crystal & symmetry & system & method & remark & result \\
\hline
triclinic NiAsO$_{3}$ & P1, No. 1 & - & r2SCAN (on a learned potential's structures, which DFT didn't relax again where its forces were small, with any size correction from that potential's own relaxations) & - & interstitial Cu migration barrier along the lowest-energy path 0.853 eV \\
α-GeSe & Pnma & - & r2SCAN+D4 & - & energy of exfoliation 26.8 meV/Å²; depth of the highest occupied state below the vacuum level in an isolated layer 5.029 eV; 2D magnetization M$_{2D}$ of a freestanding layer 0 μB per nm²; calculated difference between the minimum direct gap and the fundamental band gap of the freestanding monolayer 0.26 eV; calculated band gap increase from bulk to freestanding monolayer 0.61 eV \\
ZnGa(HPO4)(PO4)·2H2O & P21 & (001) surface & r2SCAN+rVV10 & - & E$_{surf}$ 0.50 J/m2 \\
orthorhombic Ti$_{13}$Pb$_{3}$ & Pmm2, No. 25 & - & r2SCAN & - & bulk modulus B$_{0}$ 100 GPa \\
triclinic C$_{6}$H$_{4}$O$_{4}$N$_{2}$ & P-1, No. 2 & - & r2SCAN+rVV10 & - & net magnetization 0.00 Bohr magnetons per atom \\
monoclinic CdGaF$_{5}$ & C2/c, No. 15 & spin-unpolarized & r2SCAN & - & cell volume per atom 13.6 Å3/atom \\
orthorhombic ordered In$_{0.5}$Ga$_{0.5}$N & Pmc2$_{1}$, No. 26 & substitutional O on the N site (ON) & a hydrogen-like model (on r2SCAN's band mass) & a hydrogen-like estimate & E$_{C}$ − E$_{D}$ (HSE06) 0.01 eV; distance of the deepest charge transition level from the closer band edge, calculated with HSE06 0.01 eV \\
orthorhombic Mg$_{2}$CdZn$_{2}$S$_{5}$ & Cmc2$_{1}$, No. 36 & - & the study of doping limits (r2SCAN, against HSE06's band edges) & - & p-type Fermi level limit above E$_{v}$ 0.16 eV; n-type doping limit below the conduction band minimum 0.06 eV; larger of the n-type and p-type doping limits 0.16 eV \\